A (100)-cut slab of ZrIrSi (about 13 Å thick, with Sn for the outermost Si) was studied in PBEsol, where its computed band gap equals 0.00 eV.
Within HSE06, C_N in TiTaN (P3m1) (1 in 9) is found to have an electronic DOS in a window of about ±0.4 eV centered on the Fermi energy of 0.185 states/eV per atom.
ST12 Ge was studied in HSE06, where its computed width of the largest electronic gap close to EF equals 0.952 eV and its computed energy of the lowest unoccupied state relative to the highest occupied state equals 0.952 eV.
Zn_Cu^0 in Cu2ZnO4 (C2/c) (28-atom cell) was studied in PBEsol (remark: doubtful: it relaxed to a cell whose proportions differ from the given one's by over 8%), where its total spin moment per cell equals 0.997 μB and its largest single-site spin moment (m_max) equals 0.151 μB.
Within HSE06, a sheet of Na2TcI6 (R-3) (1 layer) is found to have a computed band gap of 0.00 eV.
A two-dimensional (2D) nanosheet of ZnSnO3 (R3m) (1 layer) was studied in r2SCAN+D3(BJ), where its average nearest-neighbor distance equals 2.014 Å, its thickness excluding van der Waals radii equals 4.358 Å and its lattice parameter a equals 3.244 Å.
Within HSE06, the (100) surface of Ba5Sr4 (I4/mmm) (14.3 Å film) is found to have a WF of 2.41 eV.
The (010) surface of Ca2PtAu (Amm2) (7.8 Å film) was studied in r2SCAN+D3(BJ)-ATM, where its electronic DOS in a window of about ±0.2 eV centered on the Fermi energy equals 0.359 states/eV per atom.
Re_Ca in cubic CaSiO3 perovskite (Pm-3m) (1 in 7) was studied in PBEsol (remark: doubtful: two programs disagree under PBEsol), where its largest single-site spin moment (m_max) equals 4.129 μB.
Hg_Au in AuAg3 (I4/mmm) (1 in 8) was studied in PET-MAD-S 1.6 (machine-learned potential), where its energy of substitution equals 0.22 eV.
The (110) surface of Ni2AgAl3 (P4/mmm) (6.1 Å film) was studied in r2SCAN, where its electronic DOS in a window of about ±0.2 eV centered on the Fermi energy equals 0.344 states/eV per atom.
Within r2SCAN+rVV10, Cu substituting for Mn in Sr2MnTe2F2 (P-4m2) (1 in 4) (remark: doubtful: it includes the strain energy of another functional's geometry) is found to have an energy of substitution of 1.54 eV.